DFT results

Q: What does PET-OMat-S (machine-learned potential) give for AgLa3Mg2 in #123?
A: The elastic stiffness coefficient c44 is 26.03 GPa, the ν (Hill average) is 0.310, the longitudinal sound speed in the polycrystalline material is 3.326 km s⁻¹, the transverse acoustic velocity vT in polycrystalline form is 1.746 km s⁻¹ and the θD^el is 186.8 K.

Q: What does HSE06 give for AuNbHf2 in #123?
A: The DOS near EF (about ±0.4 eV) is 0.795 states/eV per atom and the highest Γ-point phonon frequency of the simulation cell is 197.7 cm^-1.